Computed values

GdSc23SbTe11S24 [Pm]
functional: r2SCAN+rVV10
D_calc: 3.85 g/cc
cohesive energy of the solid: 5.33 eV per atom

Ba2NdFeO6 [Fm-3m]
functional: r2SCAN+U
remark: 4f moments left out
magnetic moment: 0.00 μ_B/atom

PF5 [P6_3/mmc]
functional: DD-r2SCANH
DD-r²SCANH direct–fundamental gap difference Eg,dir − Eg: 0.00 eV

Pd2Cu [P-3m1], (0001) face, slab: large
functional: the study of adsorption in BEEF-vdW (on RPBE's structures)
standard deviation of the oxygen adsorption energy over the BEEF-vdW ensemble: 0.23 eV
BEEF-vdW ensemble spread in ΔE_ads(OH): 0.19 eV
BEEF-vdW ensemble uncertainty in the adsorption energy difference between O and OH: 0.15 eV

Ge(SeO4)2 [P-3]
functional: G0W0 with spin-orbit coupling
computed band gap: 5.21 eV

Ta36AuSi17C18 [P-6m2], (10-11) surface
functional: DFT-r2SCAN
specific surface energy: 2.33 J m-2

AgTaWS4 [Cmcm]
functional: DFT-HSE06
computed band gap: 0.75 eV

GeSi4As [R-3m]
functional: r2SCAN+D4
D_calc: 3.58 g/cc
decomposition energy ΔEd (compound minus competing phases): 87 meV per atom
total density of states (TDOS) at EF: 0.12 per eV per atom

CsVO2 [P2_12_12_1]
functional: r2SCAN+U
E_form: -2.13 eV per atom

CuMgWMoO8 [P-1]
functional: DFT-r2SCAN
volume per atom: 10.9 Å³ per atom

Ca3SiO5 [P4/nmm]
functional: DFT-r2SCAN
D_calc: 3.08 g/cc
cohesive energy of the solid: 6.07 eV per atom
observed: Ca3SiO5 (hatrurite, R3m): density = 3.02 g/cm³ (X-ray density)

CuPSe2 [Pbcn], (100) face
functional: r2SCAN+rVV10
ionization energy: 5.16 eV

HfMnSi [Pnma], (210) face
functional: DFT-r2SCAN
work function: 4.43 eV

WRu3 [P63/mmc]
functional: DFT-r2SCAN
elastic shear modulus: 176 GPa
elastic modulus (E): 449 GPa

monoclinic Sm2O3, (20-1) face
functional: the study of adsorption in HSE06+D4 (starting from r2SCAN's structures)
HSE06-D4 adsorption energy of OH: 1.49 eV

ilmenite-type MgGeO3 [R-3], (10-17) surface
functional: DFT-r2SCAN
specific surface energy: 1.31 J m-2